{"formula": "CuPt3Y2(10-10) surface", "sg": "P6_3/mmc, hexagonal", "case": "9.4-Å-thick slab", "xc": "DFT (PBEsol)", "γ_surf [J/m2]": 1.79}
{"formula": "Mo6Ta5Hf(001) surface", "sg": "Immm, orthorhombic", "case": "20.4-Å-thick slab", "xc": "hybrid DFT (HSE06)", "remark": "doubtful: it includes the strain energy of another functional's geometry", "γ_surf [J/m2]": 2.93}
{"formula": "AlCu2Co2(001) surface", "sg": "I4/mmm, tetragonal", "case": "14.2-Å-thick slab", "xc": "DFT (PBEsol)", "γ_surf [J/m2]": 1.94}
{"formula": "Al4Pt2Rh(0001) surface", "sg": "R-3m, rhombohedral", "case": "13.7-Å-thick slab", "xc": "PET-OMat-S (machine-learned potential)", "γ_surf [J/m2]": 1.28}
{"formula": "Ti3B4", "sg": "Immm", "case": "(100) surface, 7.6 Å film", "xc": "PET-OMat-S (machine-learned potential)", "γ_surf [J/m2]": 3.39}
{"formula": "SnNi2Ce2(010) surface", "sg": "Immm, orthorhombic", "case": "11.5-Å-thick slab", "xc": "PBEsol+SOC", "γ_surf [J/m2]": 1.27}
{"formula": "ZnGePAs(010) surface", "sg": "Cc, monoclinic", "case": "11.8-Å-thick slab", "xc": "WC", "remark": "doubtful: it includes the strain energy of another functional's geometry", "γ_surf [J/m2]": 0.77}
{"formula": "AcAt3", "sg": "P63/m", "case": "(0001) surface, 4.9 Å film", "xc": "sX-LDA", "remark": "doubtful: it includes the strain energy of another functional's geometry", "γ_surf [J/m2]": 0.19}
{"formula": "In2AuNi(10-10) surface", "sg": "P-3m1, trigonal", "case": "10.8-Å-thick slab", "xc": "DFT (r2SCAN)", "γ_surf [J/m2]": 0.87}
{"formula": "Al2Pd4YCa(11-20) surface", "sg": "P-6m2, hexagonal", "case": "10.8-Å-thick slab", "xc": "HSE12s", "remark": "doubtful: it includes the strain energy of another functional's geometry", "γ_surf [J/m2]": 1.22}
{"formula": "Zn4Rh2Mg3(001) surface", "sg": "C2/m, monoclinic", "case": "7.7-Å-thick slab", "xc": "hybrid DFT (HSE06)", "remark": "doubtful: it includes the strain energy of another functional's geometry", "γ_surf [J/m2]": 0.95}
{"formula": "Mg2Cd2S3Te", "sg": "P3m1", "case": "(11-20) surface, 4.2 Å film", "xc": "vdW-DF2", "remark": "doubtful: it includes the strain energy of another functional's geometry", "γ_surf [J/m2]": 0.33}
{"formula": "fluorite cerium dioxide(111) surface", "case": "6.2-Å-thick slab", "experiment": "CeO2 (Fm-3m): mean surface energy 1.16 J/m² (surface enthalpy, anhydrous surface, averaged over facets, calorimetry on nanoparticles)", "xc": "DFT (r2SCAN)", "γ_surf [J/m2]": 0.86}
{"formula": "HgK2Cl4(001) surface", "sg": "C2/m, monoclinic", "case": "13.8-Å-thick slab", "xc": "DFT (PBEsol)", "γ_surf [J/m2]": 0.12}
{"formula": "PtRh2Ru(110) surface", "sg": "P4mm, tetragonal", "case": "5.7-Å-thick slab", "xc": "DFT (r2SCAN)", "γ_surf [J/m2]": 2.61}
{"formula": "ZnAuPdMg(110) surface", "sg": "F-43m, cubic", "case": "11.1-Å-thick slab", "xc": "PET-OMat-S (machine-learned potential)", "γ_surf [J/m2]": 0.86}
{"formula": "Mn3Pt", "sg": "Pm-3m", "case": "(111) surface, 4.1 Å film", "xc": "DFT (PBEsol)", "γ_surf [J/m2]": 2.43}
{"formula": "Ga2Cs2As2O(110) surface", "sg": "C2/m, monoclinic", "case": "11.4-Å-thick slab", "xc": "MACE-MPA-0 (machine-learned potential)", "γ_surf [J/m2]": 0.35}
{"formula": "AlNi3Ta2(10-10) surface", "sg": "P6_3/mmc, hexagonal", "case": "12.6-Å-thick slab", "xc": "DFT (LDA)", "remark": "doubtful: it includes the strain energy of another functional's geometry", "γ_surf [J/m2]": 3.31}
{"formula": "LaAsP", "sg": "P21/c", "case": "(010) surface, 13.4 Å film", "xc": "HSEsol+SOC", "remark": "doubtful: it includes the strain energy of another functional's geometry", "γ_surf [J/m2]": 0.90}
{"formula": "NaHClBr(010) surface", "sg": "Cm, monoclinic", "case": "8.8-Å-thick slab", "xc": "DFT (r2SCAN)", "γ_surf [J/m2]": 0.15}
{"formula": "Cr2V3(001) surface", "sg": "I4/mmm, tetragonal", "case": "14.5-Å-thick slab", "xc": "BEEF-vdW", "γ_surf [J/m2]": 2.74}
{"formula": "TiFeCoSn", "sg": "F-43m", "case": "(110) surface, 8.5 Å film", "xc": "SOGGA", "remark": "doubtful: it includes the strain energy of another functional's geometry", "γ_surf [J/m2]": 2.31}
{"formula": "Mo2ZrSiC4(11-20) surface", "sg": "P3m1, trigonal", "case": "8.5-Å-thick slab", "xc": "hybrid DFT (HSE06)", "remark": "doubtful: it includes the strain energy of another functional's geometry", "γ_surf [J/m2]": 2.07}
{"formula": "tungsten digermanide(001) surface", "sg": "Pnma, orthorhombic", "case": "17.1-Å-thick slab", "xc": "BEEF-vdW", "remark": "doubtful: it includes the strain energy of another functional's geometry", "γ_surf [J/m2]": 2.41}
{"formula": "RuNiBaGe2(100) surface", "sg": "I-4m2, tetragonal", "case": "4.0-Å-thick slab", "xc": "SevenNet-l3i5 (machine-learned potential)", "γ_surf [J/m2]": 0.91}
{"formula": "TaV2Fe3", "sg": "P4/mmm", "case": "(110) surface, 9.9 Å film", "xc": "hybrid DFT (HSE06)", "remark": "doubtful: it includes the strain energy of another functional's geometry", "γ_surf [J/m2]": 3.13}
{"formula": "Y2GeAs", "sg": "Cmcm", "case": "(010) surface, 11.1 Å film", "xc": "DFT (LDA)", "remark": "doubtful: it includes the strain energy of another functional's geometry", "γ_surf [J/m2]": 1.01}
{"formula": "CaPbO3", "sg": "Pnma", "case": "(100) surface, 11.8 Å film", "xc": "MS-B86bl", "remark": "doubtful: it includes the strain energy of another functional's geometry", "γ_surf [J/m2]": 0.83}
{"formula": "Al2Cu4TiSc(110) surface", "sg": "I4_1/amd, tetragonal", "case": "10.7-Å-thick slab", "xc": "DFT (PBEsol)", "γ_surf [J/m2]": 1.88}
{"formula": "NiEuGe3(100) surface", "sg": "I4mm, tetragonal", "case": "4.3-Å-thick slab", "xc": "DFT (r2SCAN)", "γ_surf [J/m2]": 0.93}
{"formula": "PbHgO3(11-20) surface", "sg": "R-3, rhombohedral", "case": "11.6-Å-thick slab", "xc": "MS1", "remark": "doubtful: it includes the strain energy of another functional's geometry", "γ_surf [J/m2]": 0.59}